First-principles data

compound  symmetry  case  functional  remark  result  measured
monoclinic MgCo₃O₄  P2/m  -  GGA-PBEsol  -  lattice parameter along the a axis 3.028 Å; length of lattice vector b 2.863 Å; c-axis length 8.284 Å  -
rhombohedral ordered Ga₀.₅Al₀.₅P  R3m  (112̄0)-oriented surface, 11.6 Å thick film  GGA-PBEsol  -  ionization potential 5.54 eV  -
orthorhombic ScTaO₄  Cmmm  -  GGA-PBE  -  ΔEf -3.16 eV atom⁻¹  -
tetragonal MgNi₂O₄  I4₁/a  -  r²SCAN  -  lattice parameter along the a axis 5.851 Å; c-axis length 8.068 Å; density ρ 4.947 g/cm3; mean nearest-neighbour distance 1.889 Å; average bond length from Mg to its 4 closest atoms 1.961 Å  -
Al3Ni2  R-3m  (10-11) surface, 7.1 Å film  PET-OMat-S (machine-learned potential)  -  γ_surf 1.41 J/m^2  -
monoclinic ordered In₀.₈Al₀.₂As  Cm  neutral As antisite on the In site (site 3 of 4), relative to the pure elements, supercell of 30 atoms  GGA-PBE  -  formation enthalpy 1.52 eV  -
monoclinic Ba₂Bi₂O₂Se₃  C2/m  (010)-oriented surface, 4.2 Å thick film  GGA-PBE  -  ionization potential 4.81 eV  -
CdPbSeTe  P3m1  (11-20) surface, 11.6 Å film  PET-OMAD-S+D3(BJ) (machine-learned potential)  -  γ_surf 0.35 J/m^2  -
KNa2AuO2  Pnnm  neutral K vacancy, 24-atom cell, from the pure elements  RPBE  doubtful: it includes the strain energy of another functional's geometry  formation enthalpy 2.08 eV  -
pyrite FeS₂  -  (001)-oriented surface, 5.3 Å thick film  GGA-PBEsol  doubtful  electron affinity (EA) 4.50 eV  -
B3 BeTe  -  (110)-oriented surface, 7.9 Å thick film  DFT-LDA  -  ionization potential 5.57 eV  -
cubic ReO3  Pm-3m  W substituting for Re, 1 in 8  r2SCAN+rVV10  doubtful: it includes the strain energy of another functional's geometry  substitution energy -2.62 eV  -
orthorhombic ordered LiTa₀.₅Nb₀.₅O₃  Amm2  (010)-oriented surface, 6.6 Å thick film  GGA-PBE  doubtful: it includes the strain energy of another functional's geometry  γ_surf 0.16 J/m^2  -
TiGeSi  Imm2  -  GGA-PBE  -  ΔEf -0.30 eV atom⁻¹  -
TaNbCN  P3m1  P substituting for C (next to 6 Ta), 1 in 8  MACE-MPA-0 (machine-learned potential)  -  substitution energy 1.44 eV  -
rock-salt AgCl  Fm3̄m  (001)-oriented surface, 21.8 Å thick film  r²SCAN  -  ionization potential 5.48 eV  AgCl (Fm-3m): ionisation energy = 6 eV (photoemission threshold)
hexagonal FeSe  P6₃/mmc  (112̄0)-oriented surface, 3.7 Å thick film  GGA-PBEsol  -  mean nearest-neighbour distance 2.343 Å; separation of the film's two opposite outermost atomic planes 2.369 Å; shortest interatomic distance 2.343 Å  -
trigonal ordered GaSe₀.₅S₀.₅  P3m1  -  HSE06@PBE  -  calculated electronic band gap 1.88 eV  -
rhombohedral ordered AlP₀.₅As₀.₅  R3m  (112̄0)-oriented surface, 11.8 Å thick film  SevenNet-0 (machine-learned potential)  -  γ_surf 0.70 J/m^2  -
triclinic FePtPd  P1  -  r²SCAN  -  net spin moment 1.33 μB per atom  -
rhombohedral ordered In₀.₅Ga₀.₅Se  R3m  -  HSE06@PBE  doubtful: the step to a band edge, which was taken from another method's bands, may not hold here  calculated direct gap Eg,dir 0.743 eV  -
tetragonal ordered Sr₀.₅Ca₀.₅TiO₃  I4̄2m  (100)-oriented surface, 8.1 Å thick film  GGA-PBEsol  -  calculated electronic band gap 2.49 eV  -
orthorhombic ordered In₀.₂Ga₀.₄Al₀.₄As  Imm2  neutral Ga vacancy (site 2 of 2), periodic cell with 30 atoms  revTPSS  -  total spin moment per cell 0.966 μB; highest spin moment of any atom 0.092 μB  -
tetragonal ordered SrZr₀.₅Ti₀.₅O₃  I4/m  F incorporated on the O sublattice (4-fold site), 16.7% F substitution  GGA-PBEsol  doubtful: the moment doesn't fit the electron count, so bands are partly filled on this k-mesh  total spin moment per cell 0.691 μB; highest spin moment of any atom 0.347 μB  -